Simulation summary

Crystal; Space group; Theory; Lowest optical phonon at the zone centre (negative if imaginary) [cm⁻¹]
Cd3SSeTe; P3m1; PW91; 28.81